First-principles data

According to r2SCAN meta-GGA, the (150) surface of Hf2CuGe4 (Cmcm) has an electron work function of 4.6 eV.
According to r2SCAN meta-GGA, the (011) face of hafnium tantalum carbide (HfTaC) (No. 62) has an electron work function of 3.5 eV.
According to r2SCAN meta-GGA, the (111) face of tulameenite (CuPt2Fe) has an electron work function of 5.1 eV.
According to r2SCAN meta-GGA, an intermetallic Ba2ZnGa(100) slab (No. 11) has an electron work function of 2.8 eV.
According to r2SCAN meta-GGA, an intermetallic Mg4Ag3Sn(211) slab (No. 229) has an electron work function of 4.0 eV.
At the r2SCAN meta-GGA level, an intermetallic MnCo2Ga4(0001) slab (No. 166) shows an electron work function of 4.4 eV.
At the r2SCAN+rVV10 level, the (102) face of yttrium gallium oxide (Y6Ga3O2) (No. 139) shows an electron work function of 2.8 eV.
According to r2SCAN meta-GGA, an intermetallic Mg2PtCu3(20-25) slab (No. 166) has an electron work function of 3.9 eV.
According to r2SCAN meta-GGA, the (201) face of praseodymium cadmium silicide (Pr2CdSi2) (No. 127) has an electron work function of 3.5 eV.
According to DFT (PBEsol), a η-Ta2N3(013) slab (No. 62) has an electron work function of 4.4 eV.
At the r2SCAN meta-GGA level, the (111) face of barium strontium gold germanide (BaSrAuGe3) (No. 69) shows an electron work function of 3.1 eV.
According to r2SCAN meta-GGA, the (10-14) face of calcium palladium boride (Ca3Pd7B2) (No. 166) has an electron work function of 3.4 eV.
According to r2SCAN+rVV10, the (021) face of barium platinum gallium germanide (BaPt4GaGe) (No. 65) has an electron work function of 3.4 eV.
According to RPBE, the (10-12) face of yttrium cobalt boride (YCo3B2) (No. 191) (treated as non-magnetic) has an electron work function of 3.6 eV.
According to r2SCAN+rVV10, the (101) surface of CaTi2Ir2 (I4/mmm) has an electron work function of 3.0 eV.
According to r2SCAN meta-GGA, the (11-20) face of manganese silicide (Mn2Si) (No. 194) has an electron work function of 4.2 eV.
According to r2SCAN meta-GGA, an intermetallic MgWRu2(221) slab (No. 225) has an electron work function of 4.1 eV.
At the r2SCAN meta-GGA level, a CsCl-type OsZr(100) slab shows an electron work function of 3.4 eV.
At the r2SCAN meta-GGA level, an intermetallic Y4ThPd15(115) slab (No. 123) shows an electron work function of 4.0 eV.
According to r2SCAN meta-GGA, the (110) face of lutetium nickel silicide (LuNiSi2) (No. 63) (treated as non-magnetic) has an electron work function of 3.5 eV.
At the r2SCAN meta-GGA level, an orthorhombic NiYO3(001) slab shows an electron work function of 5.5 eV.
According to r2SCAN meta-GGA, an intermetallic BaAu4Sn12(301) slab (No. 204) has an electron work function of 4.1 eV.
At the r2SCAN meta-GGA level, the (111) face of terbium indium carbide (Tb3InC) (No. 221) shows an electron work function of 3.4 eV.
At the r2SCAN meta-GGA level, the (101) surface of FeSn2 (I4/mcm) shows an electron work function of 4.3 eV.